formula	space group	system	functional	calculated band gap E_g [eV]
C2Mn	P6/mmm, #191	at the lattice parameters of MnB2	optB86b-vdW+SOC	0.0